{"formula": "AgKO2", "sg": "Cmcm", "case": "substitutional strontium on the potassium site, 12.5% Sr", "xc": "DFT-r2SCAN", "remark": "doubtful: the moment doesn't fit the electron count, so bands are partly filled on this k-mesh", "net μ_spin per cell [Bohr magnetons]": 0.775, "highest spin magnetic moment among all atomic sites [Bohr magnetons]": 0.166}